DFT results

Within r2SCAN+D3(BJ)-ATM, a V_Ge× center in trigonal NaGeP [P3m1] (72-atom host supercell, chemical potentials taken from the elemental phases) is found to have an energy of formation of 2.71 eV.
Within HSE06, a neutral As vacancy in Sc5As3 [P63/mcm] (32-atom cell, As-rich) (remark: doubtful: it includes the strain energy of another functional's geometry) is found to have an energy of formation of 4.60 eV.
Within PET-OMat-S (machine-learned potential), a V_Fe× center in orthorhombic ScFe₂CP [Cmcm] (30-atom host supercell, chemical potentials taken from the elemental phases) is found to have an energy of formation of 2.44 eV.
A Pd_La× center (15-fold site) in orthorhombic La₃Pd [Cmcm] (supercell size: 24 atoms, chemical potential limit: Pd-rich) was studied in vdW-DF2 (remark: doubtful: it includes the strain energy of another functional's geometry), where its energy of formation equals -0.76 eV.
Within r2SCAN, a V_Mn× center in hexagonal MnHgSe₂ [P6₃/mmc] (32-atom host supercell, chemical potentials taken from the elemental phases) is found to have an energy of formation of 4.09 eV.
A neutral Ti-on-Mo antisite (next to 4 Mo and 4 Ti) in TiNbMo2 [F-43m] (32-atom cell, from the pure elements) was studied in r2SCAN, where its energy of formation equals 0.19 eV.
Within PBEsol, a V_In× center (site 6 of 8) in rhombohedral In₈As₃Sb₅ [R3m] (48-atom host supercell, chemical potentials taken from the elemental phases) is found to have an energy of formation of 1.97 eV.
Within r2SCAN, a V_Ag× center (8-fold site) in orthorhombic SrAg₃Al₂ [Cmcm] (24-atom host supercell, chemical potentials taken from the elemental phases) is found to have an energy of formation of 0.96 eV.
A neutral Sb-on-In antisite (site 4 of 5) in In5P4Sb [Cm] (30-atom cell, from the pure elements) was studied in r2SCAN, where its energy of formation equals 2.21 eV.
A V_Rb× center in hexagonal RbScTe₂ [P6₃/mmc] (32-atom host supercell, chemical potentials taken from the elemental phases) was studied in PBEsol (remark: doubtful), where its energy of formation equals 2.05 eV.
Within SevenNet-0 (machine-learned potential), a neutral Ga vacancy (2-fold site) in CrGa3 [P42/mnm] (32-atom cell, Ga-rich) is found to have an energy of formation of 0.87 eV.
A V_Cd× center (site 5 of 6) in rhombohedral MgCd₆Se₆Te [R3m] (42-atom host supercell, chemical potentials taken from the elemental phases) was studied in SCAN (remark: doubtful: it includes the strain energy of another functional's geometry), where its energy of formation equals 3.82 eV.
Within r2SCAN, a V_S× center in orthorhombic SrLaAuSTe₂ [Cmcm] (36-atom host supercell, chemical potentials taken from the elemental phases) is found to have an energy of formation of 2.39 eV.
Within LDA, a V_S× center (site 2 of 2) in hexagonal Cd₃S₂Te [P6₃mc] (48-atom host supercell, chemical potentials taken from the elemental phases) (remark: doubtful: it includes the strain energy of another functional's geometry) is found to have an energy of formation of 3.14 eV.
A V_Ag× center (site 4 of 4) in tetragonal AgAl [I4mm] (supercell size: 24 atoms, chemical potential limit: Al-rich) was studied in PET-MAD-S 1.6 (machine-learned potential), where its energy of formation equals 0.63 eV.
Within r2SCAN, a V_Mg× center in tetragonal MgPd₂Ag [P4/mmm] (32-atom host supercell, chemical potentials taken from the elemental phases) is found to have an energy of formation of 3.00 eV.
A Hᵢ× center in tetragonal Hf₂ZrInC [P4/mmm] (30-atom host supercell, chemical potentials taken from the elemental phases) was studied in HSE06 (remark: doubtful: it includes the strain energy of another functional's geometry), where its energy of formation equals -0.18 eV.
A V_N× center (next to 6 In) in tetragonal YSc₂In₃N₆ [P4/mmm] (48-atom host supercell, chemical potentials taken from the elemental phases) was studied in r2SCAN (remark: doubtful), where its energy of formation equals 1.81 eV.
A neutral V vacancy in Cu3VS4 [I-42m] (32-atom cell, from the pure elements) was studied in PET-OMat-S (machine-learned potential), where its energy of formation equals 4.74 eV.
A V_Al× center (next to 4 Al, 2 Cu, 6 Ni and 2 Ti) in orthorhombic TiNi₂CuAl₂ [Amm2] (24-atom host supercell, chemical potentials taken from the elemental phases) was studied in PBEsol, where its energy of formation equals 2.18 eV.
A neutral As-on-In antisite in In3Ga4As7 [R3] (28-atom cell, from the pure elements) was studied in optB88-vdW (remark: doubtful: it includes the strain energy of another functional's geometry), where its energy of formation equals 1.53 eV.
A V_Ti× center (14-fold site) in tetragonal Ti₄CoPd [P4/mmm] (24-atom host supercell, chemical potentials taken from the elemental phases) was studied in r2SCAN+rVV10, where its energy of formation equals 2.58 eV.
A P_Al× center (next to 3 As and 1 P) in rhombohedral GaAl₃P₂As₂ [R3m] (32-atom host supercell, chemical potentials taken from the elemental phases) was studied in AM05 (remark: doubtful: it includes the strain energy of another functional's geometry), where its energy of formation equals 2.45 eV.
A V_Co× center in trigonal NbCoP [P31m] (27-atom host supercell, chemical potentials taken from the elemental phases) was studied in r2SCAN+rVV10, where its energy of formation equals 1.13 eV.